Calculated properties

When a Mo dopant on a W site (site 2 of 2) in monoclinic Ta$_{2}$W$_{3}$C$_{5}$ (Cm) (1-in-9 replacement) is calculated with r²SCAN, the lattice parameter along the a axis is 5.133 angstrom, the b-axis lattice constant is 14.81 angstrom, the lattice constant c is 2.847 angstrom, the mean dopant–neighbour distance over the 6 closest atoms is 2.217 angstrom and the volumetric strain based on volume per atom is -0.031 %.

We ran BEEF-vdW on a neutral vacant Si site (9-fold site) in monoclinic La$_{2}$PtSi$_{2}$ (C2/m) (relative to the pure elements, supercell of 30 atoms) (remark: doubtful: it includes the strain energy of another functional's geometry) and found that its formation enthalpy is 2.12 eV.

When Ta on a lattice site (14-fold site) in A15 elemental chromium (1-in-32 replacement) is calculated with PET-OMAD-S (machine-learned potential), the ΔE$_{sub}$ is 0.65 eV.

We ran rMS-RPBEl on a Ta dopant on an In site in L12 Pt$_{3}$In (1-in-8 replacement) and found that its near-Fermi-level density of states (DOS, window half-width ≈ 0.4 eV) is 0.579 states/eV per atom.

When Po6Bi4As2Se3 (C2/m) is calculated with rev-vdW-DF2, the volume per atom is 32.5 Å^3/atom.

We ran GGA-PBEsol on the (010) surface of Ni3AgSn2Sb (Cm) (8.2 Å film) and found that its electron work function is 4.59 eV.

When a Sb dopant on a Te site (next to 4 Hg) in orthorhombic MgCd$_{2}$Hg$_{2}$Te$_{5}$ (F222) (1-in-15 replacement) is calculated with HSE, the ΔE$_{sub}$ is 1.40 eV.

When a neutral vacant Cs site (7-fold site) in orthorhombic Cs$_{2}$LiPO$_{4}$ (Cmc2$_{1}$) (32 atoms/cell) is calculated with HSE, the theoretical width of the largest electronic gap close to E$_{F}$ is 5.876 eV, the theoretical highest occupied to lowest unoccupied eigenvalue gap is 0.128 eV, the total magnetic moment per cell is 1 μ_B and the highest spin magnetic moment among all atomic sites is 0.150 μ_B.